Crystal, Symmetry, Case, Method, Remark, Result
Cs2AgAuCl6, I4/mmm, "(100) surface, 14.4 Å film", DFT-LDA, doubtful: it includes the strain energy of another functional's geometry, surface energy 0.26 J/m2
BaCaPt(100) slab, P4/nmm, 11.8 Å thick film, r2SCAN meta-GGA, -, mean distance to the nearest neighbour 3.002 Å; distance between the film's outermost nuclei 10.70 Å; shortest distance between two atoms 2.799 Å
TiAl5, Cmmm, "(010) surface, 12.5 Å film", HSE06 hybrid DFT, doubtful: it includes the strain energy of another functional's geometry, surface energy 1.00 J/m2
Mg5MnS6, C2/m, "Se substituting for S (site 1 of 2), 4.17% Se", PBEsol+DMFT, -, largest lasting moment of a d shell in the paramagnet 4.798 μB; largest instantaneous moment of a d shell 4.819 μB
TiAuIn2, P4/mmm, -, r2SCAN meta-GGA, -, density of states within about 0.4 eV of the Fermi level 0.526 states/eV per atom
GeSi7C2, P1, -, r2SCAN+rVV10, -, density of states within about 0.4 eV of the Fermi level 0.045 states/eV per atom
TaNbCAs, P-6m2, "substitutional silicon on the arsenic site (SiAs) (next to 6 Nb), on 1 of 8 sublattice sites", HSE12s, -, density of states within about 0.4 eV of the Fermi level 0.270 states/eV per atom
Pt3Ni4(11-20) slab, R3m, 5.3 Å thick film, GGA-PBEsol, -, net moment 0.58 μB/atom
Li4SSe, P4/mmm, "neutral antisite selenium on the sulfur sublattice (SeS), vs. pure elements, 48 atoms/cell", optB88-vdW, doubtful: it includes the strain energy of another functional's geometry, defect formation energy 0.54 eV
Ca4MgGa3, P4/mmm, "neutral vacant gallium site (VGa) (site 2 of 3), calculated in a cell of 32 atoms", TM, -, density of states within about 0.4 eV of the Fermi level 0.519 states/eV per atom
MgAl2Te4, Ama2, -, PET-OMAD-S (machine-learned potential), -, volume 31.7 Å³/atom
Hf3TiBr10I2, Cm, -, r2SCAN+D3(BJ), "doubtful: the run may have ended in a false, metastable or unconverged electronic or spin state", density of states within about 0.4 eV of the Fermi level 0.254 states/eV per atom; spin polarisation near the Fermi level 68.29 %
Al2GeTe(110) slab, I-42d, 19.0 Å thick film, MS-PBEl, -, electron affinity 4.13 eV
NiPdSn8, C222, -, r2SCAN meta-GGA, -, volume 23.5 Å³/atom
CmPd3, Pm-3m, "neutral substitutional palladium on the Cm site (PdCm), 32-atom supercell, Cm-rich conditions", GGA-PBEsol, -, defect formation energy 5.03 eV
Nb2NiGe2(100) slab, C2/m, 8.6 Å thick film, GGA-PBEsol, -, surface energy 2.08 J/m2